r²SCAN gives the (11-22) surface of ScNi5 (P6/mmm) a surface formation energy of 2.28 J m⁻².
r²SCAN predicts that Tl2HgSnSe4 (I-42m) has a ρ of 7.47 g/cm3, a ΔE vs. competing phases of -9 meV atom⁻¹ and a crystal binding energy relative to isolated atoms of 2.69 eV atom⁻¹. As measured, Tl2HgSnSe4 (I-42m) has a density of 7.7871 g/cm³ (tetragonal, X-ray density).